formula	symmetry	theory	electrons per atom (filled shells, Ag 4d)	band centre from the valence band top (filled shells, Ag 4d) [eV]	electrons per atom (filled shells, Si 3p)	band centre from the valence band top (filled shells, Si 3p) [eV]	electrons per atom (filled shells, B 2p)	band centre from the valence band top (filled shells, B 2p) [eV]
tetragonal AgSiBO4	I-4, #82	r2SCAN	9.9	-1.22	1.0	-6.13	1.1	-7.22